Computed values

Formula	System	Method	B-Ge bond length of the newly formed bond in the product [Å]	H-Si bond length of the newly formed bond in the product [Å]
2×1-reconstructed Si(001) with rebonded SB steps, otherwise H-terminated	reaction BH3(g) → BH2* + H* (dissociative adsorption; BH2 goes to the Ge atom and H to the Si atom) at two neighbouring rebonded atoms at a step's foot (bare Si and bare Ge), 4.73 nm² cell	r²SCAN+rVV10	1.98	1.49